| formula | space group | method | remark | result | observed |
|---|---|---|---|---|---|
| MnBaON | P3_1 | r²SCAN+rVV10 | - | site magnetic moment (max.) 3.08 Bohr magnetons; net magnetization 0.00 T; E(lowest non-FM order) − E(FM) -24 meV per magnetic atom | - |
| Mo2EuNaO8 | I-4 | r²SCAN | the magnetic order is undecided | site magnetic moment (max.) 5.98 Bohr magnetons; net magnetization 0.45 T; E(lowest non-FM order) − E(FM) 0.0 meV per magnetic atom | - |
| Mo2FeMgO8 | P1 | r²SCAN+U | - | site magnetic moment (max.) 3.41 Bohr magnetons; net magnetization 0.00 T; E(lowest non-FM order) − E(FM) -15 meV per magnetic atom | - |
| NiLi3O4 | P4_12_12 | r²SCAN+U | - | site magnetic moment (max.) 0.81 Bohr magnetons; net magnetization 0.18 T | - |
| InCo4As3 | Imm2 | r²SCAN | - | site magnetic moment (max.) 0.66 Bohr magnetons; net magnetization 0.00 T; abs((N_↑ − N_↓)/(N_↑ + N_↓)) at E_F 0.0 % | - |
| CoO | C2 | r²SCAN+U | the magnetic order is undecided | site magnetic moment (max.) 2.62 Bohr magnetons; net magnetization 0.02 T; abs((N_↑ − N_↓)/(N_↑ + N_↓)) at E_F 68 % | CoO (rock salt, Fm-3m): ordered moment 3.8 μB (for Co) |
| Cu3TiTe2 | R-3m | HSE06+D3 | - | site magnetic moment (max.) 0.78 Bohr magnetons; net magnetization 0.09 T; E(lowest non-FM order) − E(FM) 14 meV per magnetic atom | - |
| LiMn2GaN | P4/mmm | r²SCAN | - | site magnetic moment (max.) 2.97 Bohr magnetons; net magnetization 0.00 T; abs((N_↑ − N_↓)/(N_↑ + N_↓)) at E_F 0.0 %; E(lowest non-FM order) − E(FM) -87 meV per magnetic atom | - |
| Eu2PO3N | P-1 | r²SCAN+rVV10 | - | site magnetic moment (max.) 6.71 Bohr magnetons; net magnetization 1.70 T; E(lowest non-FM order) − E(FM) 6 meV per magnetic atom | - |
| Ni8Ta | I4/mmm | r²SCAN | - | site magnetic moment (max.) 0.45 Bohr magnetons; net magnetization 0.29 T; abs((N_↑ − N_↓)/(N_↑ + N_↓)) at E_F 68 %; E(lowest non-FM order) − E(FM) 12 meV per magnetic atom | - |
| FeCs2O3 | Cmcm | r²SCAN+U | the magnetic order is undecided | site magnetic moment (max.) 3.14 Bohr magnetons; net magnetization 0.35 T; E(lowest non-FM order) − E(FM) 0.0 meV per magnetic atom | - |
| MnSn3Se4 | R3 | r²SCAN | - | site magnetic moment (max.) 4.25 Bohr magnetons; net magnetization 0.00 T; E(lowest non-FM order) − E(FM) -22 meV per magnetic atom | - |
| FeCoCs2S4 | Imm2 | r²SCAN+rVV10 | - | site magnetic moment (max.) 3.19 Bohr magnetons; net magnetization 0.05 T; abs((N_↑ − N_↓)/(N_↑ + N_↓)) at E_F 100 %; E(lowest non-FM order) − E(FM) -254.1 meV per magnetic atom | - |
| RbV3O6 | P-1 | r²SCAN+U | the magnetic order is undecided | site magnetic moment (max.) 1.37 Bohr magnetons; net magnetization 0.31 T; E(lowest non-FM order) − E(FM) 0.0 meV per magnetic atom | - |
| NiAg2LiSbO5 | C2/m | r²SCAN+U | - | site magnetic moment (max.) 1.69 Bohr magnetons; net magnetization 0.00 T; E(lowest non-FM order) − E(FM) -1 meV per magnetic atom | - |
| RbCuMnF6 | P-1 | r²SCAN+U | the magnetic order is undecided | site magnetic moment (max.) 4.25 Bohr magnetons; net magnetization 0.26 T; E(lowest non-FM order) − E(FM) -9 meV per magnetic atom | - |